Relaxed structures from a DFT study of N on O's site near the interface of amorphous Al2O3 on amorphous InGa3Zn2O8

They can include metastable forms and reference structures, such as a clean host or a free molecule. Learned potentials proposed many of the starting structures, and made any amorphous part.

A periodic cell (Al52Ga30In10NO157Zn20, charge +2, net moment 1 μB), relaxed in r2SCAN:
270
Lattice="11 0 0 0 11 0 0 0 25.3497" pbc="T T T"
Ga 8.307 3.915 0.229
O 7.82 9.379 0.202
O 0.26 9.911 0.277
In 2.489 3.905 0.422
O 5.562 7.177 0.622
Zn 7.419 0.302 0.662
Zn 3.568 0.693 0.704
Ga 9.55 9.121 0.9
Ga 5.514 5.234 0.968
Ga 3.457 7.348 0.976
O 3.659 5.47 1.132
O 8.919 5.493 1.071
O 5.768 3.206 1.196
In 10.969 6.215 1.228
O 1.521 7.738 1.169
O 8.994 2.844 1.568
O 0.348 1.006 1.741
O 2.959 2.303 1.695
Zn 10.933 2.885 1.665
O 3.28 10.13 1.777
Zn 1.438 9.684 1.884
O 8.952 10.558 2.134
O 6.24 0.368 2.237
O 0.752 4.486 2.304
O 9.835 7.816 2.286
Ga 6.016 2.129 2.63
Zn 8.255 6.435 2.674
O 5.991 5.536 2.797
O 3.955 7.813 2.767
Ga 10.269 0.402 3.12
O 7.228 8.018 3.081
Zn 8.719 3.714 3.219
Ga 5.614 7.299 3.418
Ga 2.792 2.023 3.477
Ga 3.87 9.896 3.485
In 7.292 10.025 3.5
O 0.364 9.858 3.575
O 0.896 6.749 3.824
O 7.292 2.538 3.892
O 4.617 2.592 3.874
Zn 4.76 4.635 3.941
Ga 10.657 8.101 3.926
Ga 1.202 4.845 4.056
O 2.904 0.377 4.218
O 10.006 1.885 4.243
O 8.728 5.295 4.217
Zn 2.752 7.135 4.245
O 5.428 9.711 4.454
O 1.706 2.963 4.597
O 3.051 5.229 4.618
O 2.962 8.881 5.002
O 8.656 10.723 4.972
Ga 8.295 1.574 5.138
Zn 1.564 10.265 5.079
O 5.204 7.153 5.25
Ga 5.403 2.48 5.577
O 10.09 8.144 5.633
O 5.887 4.265 5.677
Zn 10.788 2.885 5.821
O 0.471 4.771 5.81
O 6.594 1.158 5.987
Ga 4.573 8.787 5.996
In 7.874 5.009 6.11
O 8.755 2.903 6.442
In 2.407 4.014 6.498
Zn 4.875 5.836 6.6
Zn 10.852 6.505 6.615
O 3.965 2.364 6.796
In 9.191 9.654 6.768
O 1.058 10.482 6.864
O 4.455 10.454 7.011
Zn 2.309 0.88 7.293
O 7.157 9.28 7.277
Ga 6.253 10.858 7.252
O 1.099 2.478 7.405
O 9.223 5.854 7.367
O 1.441 7.251 7.46
O 3.52 5.163 7.746
O 6.452 5.888 7.781
O 4.338 8.039 7.813
Ga 1.087 8.954 7.937
O 9.243 0.363 8.117
In 8.229 2.225 8.409
O 10.288 8.875 8.426
Ga 4.611 2.027 8.525
O 6.276 1.209 8.605
Zn 2.879 6.727 8.743
Ga 3.976 9.765 8.743
In 6.296 7.853 8.801
O 3.323 0.84 9.022
Zn 9.022 5.229 9.13
Ga 0.558 2.704 9.168
O 9.861 3.308 9.344
Ga 5.862 4.88 9.26
O 2.243 9.477 9.276
O 7.454 3.961 9.5
O 4.715 3.427 9.673
O 5.561 9.703 9.694
Ga 9.824 0.086 9.892
O 1.698 3.988 9.887
O 7.943 7.416 9.941
Ga 9.672 8.01 9.918
O 5.058 6.348 10.044
O 0.445 1.084 10.174
O 10.197 6.292 10.332
Zn 2.232 0.153 10.53
Zn 6.472 0.246 10.502
O 8.34 1.135 10.494
O 2.182 6.989 10.652
Ga 3.253 3.514 10.798
O 9.947 9.559 10.948
In 0.837 5.442 11.198
In 8.862 2.983 11.357
N 2.651 1.995 11.835
Ga 4.593 6.426 11.846
Zn 8.016 6.564 11.755
O 2.921 10.04 11.892
O 10.807 3.425 12.05
O 3.661 4.789 12.044
Ga 2.266 8.347 11.954
O 5.589 0.805 12.067
O 8.25 4.717 12.236
Ga 0.698 1.74 12.363
O 6.225 6.984 12.459
O 10.443 0.493 12.896
O 3.4 1.893 12.914
O 8.595 8.121 12.948
Ga 10.026 9.462 12.88
O 3.614 7.521 12.966
O 0.661 8.376 13.01
Zn 4.434 10.386 13.05
O 0.629 5.601 13.256
Ga 6.299 1.804 13.389
O 8.174 2.117 13.531
O 6.068 3.619 13.617
Ga 6.86 8.245 13.648
Zn 4.139 3.926 13.687
Al 7.829 4.128 13.846
Al 0.091 4.044 13.914
O 6.279 9.98 13.895
O 1.06 2.556 13.972
Al 0.712 7.064 14.234
Ga 9.449 0.877 14.625
O 9.627 9.979 14.647
O 9.481 4.087 14.684
O 3.466 9.412 14.712
O 7.468 5.61 14.833
Al 3.801 7.591 14.849
O 4.204 5.701 14.974
O 5.478 1.355 15.084
O 2.125 6.862 15.22
O 5.798 7.6 15.156
O 10.366 7.191 15.34
O 3.268 3.388 15.423
Al 6.327 10.827 15.448
Al 5.842 5.768 15.634
Al 2.294 10.258 15.634
Al 1.46 2.486 15.7
O 0.886 4.294 15.685
Al 2.566 5.134 15.74
Al 8.826 6.385 15.729
O 7.937 0.385 15.916
O 2.291 0.952 15.938
O 10.466 1.884 15.955
Al 9.986 8.884 15.994
Al 4.761 2.672 16.126
O 0.745 9.514 16.093
O 8.311 8.093 16.159
Al 9.695 3.49 16.426
O 5.788 4.091 16.463
O 5.702 9.725 16.649
Al 6.648 8.151 16.76
O 8.052 2.839 17.03
O 8.962 5.138 17.004
O 3.982 7.67 17.04
O 6.63 6.313 17.252
Al 7.266 4.401 17.408
O 2.884 10.16 17.413
Al 7.964 1.157 17.506
O 2.586 5.24 17.517
O 4.361 1.901 17.632
Al 4.337 9.259 17.639
O 1.588 2.558 17.689
Al 1.094 9.55 17.845
Al 2.709 1.062 17.86
Al 2.83 6.872 18.107
O 10.237 9.082 18.146
O 10.386 3.462 18.174
Al 1.23 4.308 18.305
O 1.448 7.928 18.346
O 6.575 0.534 18.399
O 9.427 0.793 18.445
O 0.981 0.195 18.529
Al 10.976 1.779 18.45
O 6.868 8.476 18.524
O 0.172 5.721 18.568
Al 9.514 5.031 18.94
Al 7.281 6.762 18.979
Al 10.77 7.397 19.014
O 7.532 4.728 19.134
O 9.027 6.827 19.125
Al 5.189 1.495 19.202
O 4.637 9.32 19.41
Al 9.531 10.268 19.352
O 3.405 0.878 19.601
Al 6.462 9.951 19.569
O 3.53 6.729 19.719
O 1.941 4.227 20.028
O 0.539 1.894 20.18
O 6.029 2.788 20.18
O 6.011 6.38 20.159
O 8.076 10.198 20.271
Al 1.071 0.167 20.448
Al 6.19 4.602 20.544
O 5.623 0.34 20.62
Al 4.916 7.748 20.557
O 2.161 9.736 20.558
O 9.862 4.685 20.666
O 0.197 7.465 20.732
Al 3.842 10.474 20.702
Al 3.007 5.449 20.802
O 10.548 10.303 20.751
Al 1.367 3.009 21.206
O 6.283 8.785 21.225
O 4.421 4.532 21.361
Al 1.761 8.155 21.517
Al 6.639 1.653 21.554
Al 0.119 5.785 21.566
O 3.677 8.251 21.802
O 8.319 2.334 21.94
O 1.893 6.258 21.903
Al 7.662 9.626 21.906
O 7.241 4.838 22.035
Al 8.906 4.177 22.08
O 1.056 0.433 22.249
O 2.74 2.427 22.221
O 0.517 3.985 22.375
O 3.926 10.92 22.513
Al 10.681 10.208 22.579
Al 4.185 3.346 22.652
O 9.144 9.064 22.714
O 7.051 0.117 22.762
O 9.848 5.948 22.83
O 5.662 2.401 22.86
O 0.881 8.855 23.022
Al 2.513 0.832 23.053
O 5.06 6.417 23.263
Al 6.614 5.763 23.413
Al 4.247 7.915 23.428
Al 9.315 7.457 23.529
Al 5.406 10.827 23.524
Al 8.729 1.712 23.563
O 10.04 0.541 23.894
O 9.315 3.575 23.896
Al 0.085 3.989 24.048
O 7.618 7.133 23.958
O 5.479 9.121 24.013
O 4.069 3.463 24.416
O 2.95 8.038 24.605
O 2.141 0.551 24.712
Al 5.725 2.583 24.768
O 6.666 4.603 24.807
Al 1.116 8.411 24.768
O 7.544 1.943 24.875
O 5.178 0.829 24.958
O 0.94 5.193 24.982
O 10.323 7.723 24.966
Al 6.63 8.2 25.016
O 0.584 2.623 25.064
Al 0.439 0.766 25.24

A periodic cell (Al52Ga30In10NO157Zn20, charge +3, net moment 2 μB), relaxed in r2SCAN:
270
Lattice="11 0 0 0 11 0 0 0 25.3497" pbc="T T T"
Ga 8.306 3.896 0.219
O 7.814 9.376 0.206
O 0.263 9.906 0.277
In 2.492 3.899 0.418
Zn 7.377 0.289 0.644
O 5.565 7.169 0.626
Zn 3.573 0.699 0.705
Ga 9.549 9.123 0.895
Ga 5.518 5.227 0.964
Ga 3.459 7.335 0.976
O 3.663 5.459 1.142
O 8.913 5.478 1.067
O 5.772 3.201 1.195
In 10.961 6.209 1.216
O 1.523 7.729 1.173
O 9 2.832 1.564
O 0.359 1.01 1.729
O 2.958 2.305 1.703
Zn 10.939 2.888 1.652
O 3.279 10.161 1.813
Zn 1.45 9.67 1.874
O 8.954 10.547 2.144
O 6.241 0.367 2.251
O 0.74 4.49 2.312
O 9.832 7.81 2.279
Ga 6.022 2.131 2.63
Zn 8.251 6.442 2.654
O 5.995 5.528 2.798
O 3.957 7.816 2.765
Ga 10.282 0.402 3.094
O 7.225 8.015 3.097
Zn 8.714 3.733 3.189
Ga 5.611 7.289 3.412
Ga 2.79 2.02 3.482
Ga 3.875 9.924 3.513
In 7.298 10.02 3.501
O 0.367 9.855 3.561
O 0.892 6.751 3.85
O 4.619 2.598 3.874
O 7.295 2.554 3.895
Zn 4.744 4.638 3.922
Ga 10.651 8.103 3.913
Ga 1.194 4.851 4.059
O 10.022 1.859 4.245
O 8.746 5.303 4.198
Zn 2.751 7.141 4.23
O 2.91 0.397 4.276
O 5.434 9.732 4.484
O 1.707 2.964 4.608
O 3.048 5.232 4.627
O 2.961 8.884 5.004
O 8.628 10.721 5.005
Ga 8.309 1.578 5.12
Zn 1.541 10.251 5.067
O 5.201 7.15 5.252
Ga 5.417 2.5 5.565
O 10.111 8.168 5.63
O 5.891 4.282 5.677
Zn 10.821 2.864 5.804
O 0.475 4.765 5.823
O 6.609 1.192 6.003
Ga 4.569 8.781 5.99
In 7.886 5.009 6.074
O 8.776 2.903 6.432
In 2.416 4.027 6.493
Zn 4.883 5.831 6.604
Zn 10.864 6.518 6.582
O 3.982 2.366 6.798
In 9.198 9.661 6.777
O 1.095 10.496 6.868
O 4.447 10.462 7.019
Zn 2.397 0.882 7.202
Ga 6.249 10.867 7.218
O 9.219 5.884 7.33
O 7.167 9.304 7.311
O 1.138 2.465 7.422
O 1.456 7.25 7.453
O 3.531 5.15 7.771
O 6.467 5.895 7.786
O 4.349 8.042 7.812
Ga 1.095 8.958 7.912
O 9.311 0.366 8.167
In 8.249 2.202 8.373
O 10.301 8.854 8.407
Ga 4.623 2.014 8.524
O 6.286 1.193 8.61
Zn 2.89 6.743 8.725
Ga 3.985 9.759 8.742
In 6.307 7.866 8.797
O 3.313 0.855 9.026
Zn 9.08 5.215 9.068
Ga 0.584 2.687 9.165
O 9.887 3.293 9.311
Ga 5.905 4.893 9.257
O 2.249 9.459 9.273
O 7.492 3.957 9.502
O 4.771 3.417 9.68
O 5.536 9.686 9.738
Ga 9.676 8.014 9.899
Ga 9.795 0.099 9.96
O 1.706 3.959 9.956
O 5.068 6.338 10.045
O 7.944 7.446 9.952
O 0.454 1.124 10.323
O 10.207 6.29 10.287
Zn 2.212 0.09 10.475
Zn 6.45 0.248 10.507
O 8.32 1.159 10.513
O 2.216 6.992 10.668
Ga 3.317 3.628 10.755
O 9.961 9.549 10.955
In 0.83 5.477 11.192
In 8.758 3.072 11.281
Zn 7.986 6.597 11.748
N 2.751 1.975 11.797
Ga 4.584 6.486 11.828
O 2.878 10.073 11.92
O 10.705 3.457 12.034
Ga 2.25 8.36 11.975
O 5.57 0.809 12.079
O 3.674 4.814 12.067
O 8.203 4.762 12.248
Ga 0.473 1.756 12.314
O 6.208 7.025 12.464
O 3.363 1.81 12.846
O 10.336 0.461 12.896
Ga 9.999 9.443 12.907
O 3.612 7.549 12.98
O 8.588 8.117 12.965
O 0.647 8.371 13.014
Zn 4.458 10.311 13.042
O 0.619 5.604 13.239
Ga 6.306 1.79 13.405
O 8.157 2.136 13.561
O 6.062 3.611 13.591
Ga 6.865 8.242 13.684
Zn 4.228 4.127 13.758
O 1.065 2.543 13.869
Al 0.071 4.049 13.89
Al 7.82 4.132 13.854
O 6.281 9.984 13.905
Al 0.701 7.058 14.236
Ga 9.394 0.857 14.644
O 9.474 4.117 14.682
O 3.47 9.418 14.716
O 9.627 9.964 14.682
O 7.449 5.611 14.843
Al 3.795 7.605 14.889
O 4.213 5.727 15.009
O 5.459 1.355 15.083
O 2.119 6.844 15.205
O 5.802 7.612 15.18
O 3.274 3.398 15.372
O 10.367 7.178 15.35
Al 6.302 10.828 15.463
Al 1.418 2.46 15.646
O 0.886 4.265 15.625
Al 2.289 10.256 15.633
Al 2.542 5.121 15.737
Al 5.85 5.791 15.681
Al 8.828 6.37 15.727
O 7.916 0.383 15.922
O 2.285 0.954 15.893
O 10.466 1.897 15.896
Al 9.992 8.869 16.028
Al 4.746 2.677 16.121
O 0.755 9.496 16.095
O 8.313 8.078 16.163
Al 9.684 3.487 16.42
O 5.784 4.093 16.464
O 5.695 9.72 16.663
Al 6.663 8.162 16.782
O 8.048 2.83 17.022
O 8.951 5.13 17.007
O 3.948 7.677 17.02
O 6.619 6.319 17.277
Al 7.262 4.387 17.421
O 2.883 10.175 17.406
Al 7.952 1.155 17.516
O 2.567 5.229 17.505
O 4.346 1.908 17.626
Al 4.324 9.257 17.644
O 1.574 2.551 17.665
Al 1.096 9.548 17.849
Al 2.701 1.068 17.857
Al 2.818 6.861 18.106
O 10.231 9.077 18.131
O 10.382 3.452 18.162
Al 1.229 4.292 18.32
O 1.444 7.924 18.348
O 6.561 0.536 18.397
O 9.428 0.787 18.43
O 0.978 0.194 18.525
Al 10.975 1.775 18.462
O 6.882 8.481 18.537
O 0.171 5.709 18.565
Al 9.511 5.024 18.944
Al 7.285 6.763 18.996
Al 10.77 7.386 19.018
O 7.533 4.721 19.14
O 9.03 6.821 19.126
Al 5.177 1.497 19.203
Al 9.527 10.264 19.349
O 4.633 9.311 19.409
O 3.399 0.876 19.596
Al 6.457 9.951 19.579
O 3.535 6.716 19.706
O 1.95 4.215 20.025
O 0.542 1.891 20.181
O 6.025 2.784 20.177
O 6.013 6.377 20.169
O 8.074 10.21 20.273
Al 1.073 0.161 20.449
O 5.615 0.338 20.619
Al 6.187 4.596 20.551
Al 4.916 7.744 20.56
O 2.162 9.73 20.552
O 9.865 4.675 20.666
O 0.195 7.458 20.733
O 10.55 10.295 20.744
Al 3.84 10.472 20.702
Al 3.01 5.443 20.8
Al 1.373 3.003 21.21
O 6.282 8.787 21.222
O 4.422 4.528 21.364
Al 1.76 8.149 21.517
Al 6.638 1.648 21.552
Al 0.121 5.778 21.569
O 3.675 8.242 21.801
O 8.318 2.327 21.935
O 1.895 6.253 21.897
Al 7.664 9.625 21.906
O 7.241 4.832 22.036
Al 8.905 4.167 22.078
O 1.057 0.427 22.247
O 2.743 2.418 22.221
O 0.527 3.986 22.373
O 3.926 10.912 22.513
Al 10.681 10.201 22.576
Al 4.186 3.34 22.654
O 9.146 9.058 22.71
O 7.051 0.114 22.762
O 9.85 5.94 22.832
O 5.661 2.393 22.86
O 0.883 8.849 23.02
Al 2.514 0.825 23.053
O 5.06 6.412 23.268
Al 6.614 5.758 23.412
Al 4.245 7.909 23.429
Al 9.315 7.451 23.527
Al 5.406 10.82 23.522
Al 8.73 1.702 23.558
O 10.043 0.533 23.89
O 9.319 3.565 23.891
Al 0.087 3.987 24.044
O 7.618 7.128 23.957
O 5.477 9.115 24.012
O 4.071 3.454 24.417
O 2.951 8.034 24.609
O 2.149 0.543 24.713
Al 5.73 2.581 24.764
O 6.665 4.593 24.802
Al 1.116 8.405 24.766
O 7.547 1.942 24.872
O 5.194 0.819 24.966
O 0.943 5.189 24.981
O 10.322 7.72 24.965
Al 6.628 8.192 25.014
O 0.593 2.62 25.055
Al 0.444 0.761 25.232

A periodic cell (Al52Ga30In10NO157Zn20, charge +1), relaxed in r2SCAN:
270
Lattice="11 0 0 0 11 0 0 0 25.3497" pbc="T T T"
O 7.865 9.386 0.2
Ga 8.331 3.958 0.268
O 0.289 9.925 0.285
In 2.507 3.915 0.448
O 5.571 7.206 0.614
Zn 7.541 0.323 0.664
Zn 3.594 0.697 0.709
Ga 5.534 5.256 0.947
Ga 9.588 9.109 0.923
Ga 3.467 7.371 0.967
O 3.682 5.491 1.131
O 8.967 5.522 1.102
O 5.813 3.224 1.187
O 1.544 7.755 1.171
In 0.02 6.219 1.272
O 8.993 2.873 1.607
O 3.006 2.309 1.691
Zn 10.936 2.878 1.733
O 3.308 10.096 1.714
O 0.369 1.001 1.78
Zn 1.451 9.718 1.912
O 9.004 10.569 2.118
O 6.302 0.375 2.183
O 0.817 4.471 2.323
O 9.897 7.822 2.325
Ga 6.076 2.124 2.603
Zn 8.323 6.434 2.747
O 6.037 5.552 2.761
O 3.971 7.823 2.751
O 7.274 8.036 3.017
Ga 10.301 0.37 3.184
Zn 8.734 3.713 3.291
Ga 5.656 7.323 3.344
Ga 3.885 9.866 3.433
Ga 2.867 2.023 3.476
In 7.33 10.039 3.471
O 0.421 9.851 3.628
O 4.689 2.577 3.849
O 0.966 6.722 3.82
O 7.32 2.492 3.918
Zn 4.825 4.616 3.898
Ga 10.741 8.088 3.967
O 2.913 0.347 4.13
Ga 1.301 4.821 4.081
O 10.057 1.912 4.248
O 8.757 5.292 4.289
Zn 2.812 7.134 4.259
O 5.458 9.728 4.374
O 1.792 2.958 4.594
O 3.144 5.228 4.649
O 8.764 10.709 4.896
O 2.985 8.896 4.999
Ga 8.371 1.556 5.175
O 5.228 7.205 5.163
Zn 1.668 10.353 5.17
Ga 5.555 2.487 5.535
O 5.969 4.295 5.602
O 10.092 8.023 5.647
O 0.577 4.734 5.834
Zn 10.767 2.929 5.864
O 6.697 1.126 6.005
Ga 4.624 8.815 5.954
In 7.878 5.029 6.216
Zn 4.849 5.856 6.427
O 8.801 2.891 6.472
In 2.503 3.862 6.526
Zn 10.843 6.383 6.637
O 4.131 2.438 6.724
In 9.28 9.631 6.719
O 0.746 10.269 6.803
O 4.577 10.426 6.953
O 7.238 9.223 7.249
Ga 6.355 10.81 7.265
O 1.022 2.469 7.437
O 9.268 5.764 7.493
O 1.435 7.071 7.538
O 3.691 5.08 7.747
O 6.376 6.021 7.657
O 4.277 8.033 7.759
Zn 1.564 0.603 7.918
Ga 1.018 8.758 7.946
O 9.155 0.337 8.043
Ga 4.563 1.921 8.43
In 8.154 2.214 8.459
O 10.234 8.852 8.509
O 6.246 1.135 8.613
Ga 3.942 9.778 8.649
Zn 2.985 6.673 8.767
In 6.251 7.835 8.764
O 3.278 0.736 8.914
Ga 5.548 4.84 8.965
O 7.219 3.993 9.069
O 2.172 9.512 9.14
Ga 0.43 2.776 9.187
Zn 8.85 5.153 9.256
O 9.726 3.264 9.534
O 4.613 3.294 9.638
O 5.524 9.656 9.639
O 0.465 0.938 9.794
Ga 9.799 10.98 9.786
O 1.668 3.951 9.874
Ga 9.57 7.916 9.929
O 4.887 6.271 9.992
O 7.846 7.322 9.969
O 10.105 6.24 10.438
Zn 6.476 0.169 10.455
O 8.349 1.022 10.468
Zn 2.325 0.191 10.608
O 2.132 6.971 10.635
Ga 3.198 3.362 10.796
O 9.838 9.501 10.976
In 0.824 5.428 11.218
In 9.068 2.634 11.648
Zn 7.893 6.341 11.73
N 2.63 1.811 11.758
Ga 4.486 6.28 11.837
O 3.014 9.903 11.79
O 5.668 0.807 12.007
Ga 2.271 8.285 11.954
O 10.921 3.596 12.089
O 8.147 4.471 12.143
O 3.549 4.655 12.061
O 6.125 6.877 12.416
Ga 0.882 1.955 12.483
O 10.316 1.042 12.765
Ga 9.881 9.14 12.805
O 3.431 1.664 12.993
O 3.528 7.388 13
O 8.481 7.914 12.971
O 0.642 8.374 13.001
Zn 4.317 10.62 13.026
O 0.712 5.675 13.314
Ga 6.181 1.849 13.361
O 8.051 2.128 13.633
Zn 3.879 3.581 13.638
Ga 6.709 8.199 13.563
O 5.928 3.64 13.687
Al 7.752 4.096 13.828
O 6.251 9.961 13.859
O 1.231 2.783 14.04
Al 0.117 4.161 13.959
Al 0.752 7.115 14.276
O 9.681 10.056 14.397
Ga 9.431 0.972 14.55
O 9.473 4.108 14.628
O 3.385 9.407 14.698
O 7.443 5.605 14.799
Al 3.769 7.588 14.861
O 5.481 1.35 15.105
O 4.152 5.737 15.056
O 5.767 7.601 15.133
O 2.092 6.922 15.346
O 10.317 7.267 15.262
Al 6.356 10.818 15.4
O 3.249 3.413 15.533
Al 5.811 5.752 15.61
Al 2.254 10.278 15.647
Al 8.782 6.441 15.691
Al 1.46 2.534 15.775
O 0.822 4.349 15.823
Al 2.575 5.17 15.801
Al 9.93 8.975 15.816
O 7.998 0.331 15.901
O 10.49 1.929 15.884
O 2.256 0.973 15.958
Al 4.78 2.693 16.145
O 8.291 8.187 16.101
O 0.645 9.6 16.105
Al 9.753 3.552 16.393
O 5.801 4.106 16.497
O 5.688 9.758 16.622
Al 6.619 8.18 16.729
O 8.094 2.855 16.975
O 8.984 5.184 16.96
O 4.021 7.701 17.085
O 6.673 6.35 17.206
Al 7.309 4.416 17.376
O 2.85 10.168 17.413
Al 7.995 1.173 17.472
O 4.362 1.901 17.641
O 2.602 5.271 17.575
Al 4.332 9.306 17.636
O 1.582 2.581 17.731
Al 2.701 1.074 17.881
Al 1.031 9.58 17.865
Al 2.835 6.919 18.121
O 10.378 3.493 18.184
Al 1.219 4.353 18.312
O 1.443 7.96 18.336
O 10.249 9.118 18.275
O 6.602 0.566 18.383
O 9.439 0.835 18.454
Al 10.979 1.823 18.507
O 6.867 8.508 18.498
O 0.982 0.231 18.563
O 0.165 5.76 18.585
Al 7.283 6.795 18.946
Al 9.516 5.062 18.95
Al 10.762 7.44 19.035
O 7.552 4.743 19.105
O 9.02 6.85 19.133
Al 5.208 1.516 19.201
O 4.644 9.358 19.409
Al 9.542 10.324 19.398
O 3.407 0.9 19.617
Al 6.475 9.977 19.557
O 3.523 6.775 19.741
O 1.93 4.266 20.051
O 6.012 6.397 20.122
O 0.543 1.929 20.222
O 6.051 2.81 20.18
O 8.075 10.234 20.283
Al 1.084 0.198 20.481
Al 6.208 4.625 20.529
O 5.638 0.366 20.611
Al 4.926 7.772 20.55
O 2.163 9.76 20.577
O 9.878 4.711 20.675
Al 3.849 10.495 20.71
Al 3.013 5.479 20.809
O 0.21 7.489 20.75
O 10.542 10.377 20.805
Al 1.38 3.046 21.235
O 6.3 8.794 21.215
O 4.434 4.56 21.352
Al 1.772 8.181 21.534
Al 6.66 1.675 21.561
Al 0.134 5.812 21.578
O 3.698 8.287 21.808
O 1.908 6.284 21.925
Al 7.669 9.646 21.911
O 8.341 2.366 21.956
O 7.258 4.873 22.023
Al 8.928 4.218 22.096
O 2.76 2.469 22.241
O 1.085 0.465 22.277
O 0.52 4.01 22.405
O 3.943 10.95 22.516
Al 10.695 10.247 22.615
Al 4.21 3.389 22.662
O 9.153 9.094 22.729
O 7.048 0.136 22.755
O 9.851 5.978 22.832
O 5.689 2.445 22.86
O 0.89 8.882 23.037
Al 2.541 0.871 23.073
O 5.079 6.434 23.254
Al 6.637 5.79 23.408
Al 4.269 7.933 23.429
Al 9.332 7.488 23.543
Al 5.419 10.845 23.529
Al 8.768 1.764 23.581
O 10.059 0.573 23.919
O 9.331 3.611 23.921
O 7.632 7.16 23.959
O 5.501 9.14 24.014
Al 0.103 4.006 24.083
O 4.098 3.504 24.426
O 2.963 8.049 24.594
O 2.157 0.59 24.726
Al 5.748 2.595 24.768
O 6.705 4.641 24.809
Al 1.133 8.429 24.78
O 5.173 0.863 24.939
O 7.569 1.955 24.877
O 0.967 5.213 25
O 10.344 7.735 24.98
Al 6.655 8.227 25.025
O 0.584 2.643 25.108
Al 0.461 0.785 25.276
